Crystal, Symmetry, Case, Theory, Result
gallium germanium telluride (GaGeTe), -, ultrathin sheet, HSE03, ionization energy 5.24 eV
Li4AlTaO6, No. 38, -, PBE0@PBE, calculated Eg 5.82 eV
Ga3Al3N5P, P3m1, "Pb substituting for Al (site 2 of 3), 1 in 9", DFT-PBEsol, electronic DOS in a window of about ±0.4 eV centered on the Fermi energy 0.088 states/eV per atom
Sn7Ge, No. 215, -, GFN1-xTB (tight binding), bulk elastic modulus 61 GPa